Calculated properties

Q: What does HSE06 give for a V_O–S complex near the a-Al2O3/β-Ga2O3(-201) interface (distance from interface 1 into the amorphous Al2O3: 1.1 Å) (remark: one site in one model; this method missed its lab check)?
A: The a_iso (33S, atom with the most spin, q = +3) is 31.4 MHz.